monoclinic H6AlO4I in C2/c, No. 15, S_I, on 1 of 4 sublattice sites by GGA-PBEsol → total spin magnetic moment of the cell 1 μ_B, largest local magnetic moment (spin contribution) 0.536 μ_B